Simulation summary

Formula & Case & Method & Remark & Result \\
\hline
Si$_{4}$O$_{5}$N$_{2}$ on (001) silicon & regular Si-Si bond with added 2 H (charge +2; 0.6 Å into the Si from the interface; nearest its centre are H at 0.7 Å, Si at 1.3 Å and O at 2.2 Å) in a stack & PBEsol on HSE06 geometries & atoms' shifts narrowly missed their lab check; one small model of the interface & initial-state Si 2p binding energy shift due to the defect, for a single atom 3.3 Å from the defect centre 0.75 eV; initial-state Si 2p binding-energy shift caused by the defect (one atom 3.4 Å from the defect's centre, the 4th highest in value of 4 sorts there) 0.66 eV; change in Si 2p binding energy on introducing the defect (initial-state model, single-atom value, 3rd highest among 4 kinds of site 3.4 Å from the defect centre) 0.83 eV; defect-induced Si 2p core-level binding energy shift (initial-state approximation, single atom at 3.4 Å from the defect centre, 2nd highest in value of 4 groups there) 1.13 eV; initial-state Si 2p core-electron binding energy shift (ΔCEBE) induced by the defect on one atom lying 3.4 Å from its centre, the highest in value of 4 classes at that radius 1.21 eV; initial-state N 1s binding energy shift due to the defect, for a single atom 3.4 Å from the defect centre 2.52 eV \\
aqueous cleavage of the Si-O bond of SiF-O at a corner of the cube Si8O12, whose other corners bear H (a cluster model of SiO2) by HF2⁻ & 3 added explicit waters, c(etchant) = 1 mol/L, along the associative path & r²SCAN-D4/SMD//B3LYP-D4 & this method missed its lab check; the change with temperature is unreliable & log10 of the reaction rate per bond in 1/s from the Eyring equation at 80 °C with 1 M etchant 5.1 \\
hafnon (HfSiO$_{4}$) & substitutional Be impurity at the Si site ($\mathrm{Be_{Si}}$), μ$_{i}$ = μ$_{i}$(pure element) for every species & rev-vdW-DF2 with HSE06 band edges & not checked against measurements & defect formation energy at mid-gap 1.81 eV; thermodynamically stable charge state at E$_{F}$ = E$_{VBM}$ + E$_{g}$/2 -2 e \\
bromine-passivated Si(100)-2×1 surface with one bromine atom on each dimer atom & etch step (*Si)2(*SiBr)SiBr + MeOH(g) → (*Si)2(*SiBr)Si(OCH3) + HBr(g) (MeOH replacing Br), in-plane cell area of 1.18 nm² & HSE06-D3(BJ)//r²SCAN+rVV10 with a ωB97M-V cluster correction & not checked against measurements & E$_{ads}$ = E(surface + reactant) − E(surface) − E(reactant) -0.21 eV; reaction energy from separated reactants to separated products 0.15 eV; energy of the adsorbed products relative to the separated reactants -0.08 eV; energy required to desorb the volatile reaction product 0.23 eV \\
cleavage of SiHCl$_{3}$* into SiHCl$_{2}$* + Cl* on a TaSi$_{2}$(10$\bar{1}$2) slab terminated by Si and pre-covered by 7.9 CH$_{3}$O per nm² & A = 1.53 nm² & harmonic transition-state theory on RPBE//rev-vdW-DF2 & the surface itself rearranges; the layer rearranges into a lower form than its reference; an adsorbed state may be short-lived; the layer has a lower arrangement that the search missed; counts from the reactant's rearranged layer; the top may be too high, as its layer is in a higher form than the reactant's; the search may have missed a lower arrangement of the layer; may include a further rebuilding of the surface; the barrier may be too low, as DFT didn't follow the whole path; the reactant is unbound in this method, so this means little & log10 k$_{fwd}$ (s⁻¹) at 200 °C -5.3; log10 k$_{fwd}$ (s⁻¹) at 300 °C -2.4; log10 k$_{fwd}$ (s⁻¹) at 400 °C -0.3 \\
amorphous In-Ga-Zn oxide (In:Ga:Zn = 2:3:1) & O atom (bonded to 2 In and 1 Ga; 3.84 Å from the defect) at interstitial H (charge +1; as a hydroxyl; nearest metals Ga at 2.5 Å, In at 2.7 Å, In at 2.9 Å, Zn at 3.1 Å and Ga at 3.1 Å) & r2SCAN & such values missed their lab check; a learned potential made the glass & ¹⁷O quadrupolar coupling constant C_Q 5.06 MHz; EFG asymmetry parameter η 0.22 \\
gas-phase oxidative addition Ru(cod)(CO)2 + HCl → RuH(cod)Cl(CO)2 & cod: 1,5-cyclooctadiene & ωB97M-V//ωB97X-D3(BJ) & this method missed its lab check on transition metals' reaction enthalpies & enthalpy of reaction at 298 K -153.5 kJ mol⁻¹; reaction Gibbs free energy (T = 100 °C, p = 1 bar) -95.9 kJ mol⁻¹; reaction Gibbs free energy (T = 200 °C, p = 1 bar) -80.3 kJ mol⁻¹; reaction Gibbs free energy (T = 300 °C, p = 1 bar) -64.7 kJ mol⁻¹; reaction Gibbs free energy (T = 400 °C, p = 1 bar) -49.2 kJ mol⁻¹ \\
amorphous Ga-Zn oxide (Ga:Zn = 2:1) & Ga atom (bonded to 5 O; 2.75 Å from the defect) at interstitial H (charge -1; as H on metal; nearest metals Ga at 1.5 Å, Ga at 2.6 Å, Ga at 2.8 Å, Ga at 3.1 Å and Zn at 3.1 Å) & LAK on r²SCAN geometries & such values missed their lab check; a learned potential made the glass; usually not the lowest form at this charge; includes a lasting rearrangement of the glass & C_Q (e²qQ/h) of ⁷¹Ga 15.0 MHz \\
O monovacancy near the interface of HfO$_{2}$-capped, Ga-terminated GaAs(001) & 4.4 Å into the amorphous HfO2 from interface 2, the lower cation-terminated (001) face of GaAs against HfO2, at a site bonded to 3 Hf & HSE06 & one site in one model; this method missed its lab check & isotropic 177Hf hyperfine parameter at the most spin-polarized atom in charge state +1 149.9 MHz \\
beta-Ga$_{2}$O$_{3}$ & substitutional Ca impurity at the Ga site paired with a substitutional Si impurity at the Ga site ($\mathrm{Ca_{Ga}}$–$\mathrm{Si_{Ga}}$), energetically preferred configuration in each charge state & DD-r²SCAN & not checked against measurements & V$_{rel}$ (q = 0) 7.7 Å³; rate of change of formation energy with (001) in-plane biaxial tensile strain at charge 0 -179 meV/%; strain derivative of the defect formation energy under uniaxial tension along [100], charge state 0 -50 meV/% \\
V_O near the orthorhombic Hf$_{0.5}$Zr$_{0.5}$O$_{2}$(100)/amorphous Al$_{2}$O$_{3}$ interface & 3.4 Å into the amorphous Al2O3 from interface 1, at a site bonded to 3 Al, Fermi level at the VBM of orthorhombic Hf0.5Zr0.5O2, against O2 molecules & HISS & one site in one model; the defect moves or rebonds away from this site; a lower structure may be missing; not checked against measurements & formation energy of the +2 charge state -4.43 eV \\
isolated Ir adatom on monolayer MoS$_{2}$ under 3% biaxial tensile strain & - & transition-state theory on PBEsol & the same calculation in r2SCAN+rVV10 missed its lab check on barriers; the prefactor is assumed, and may be tenfold off & single-path hopping rate in the most favourable direction at 25 °C 59 s⁻¹; single-path hopping rate in the most favourable direction at 100 °C 12000 s⁻¹; single-path hopping rate in the most favourable direction at 250 °C 5.7e+06 s⁻¹; single-path hopping rate in the most favourable direction at 400 °C 1.8e+08 s⁻¹ \\